Simulation summary

mTASK gives CdO6SeTi (space group P312, No. 149) (remark: doubtful) a hole mass (harmonic mean over directions) of 1.860 m_e.

AM05 predicts that ordered AuAl0.5Ga0.5S2 (space group I-4, No. 82) has a hole mass (harmonic mean over directions) of 0.236 m_e.

DFT (r2SCAN) gives O6Sc2TiZn (space group R-3, No. 148) a hole mass (harmonic mean over directions) of 1.104 m_e.

mBEEF gives GePb2SSe2 (space group Imm2, No. 44) a hole mass (harmonic mean over directions) of 0.171 m_e.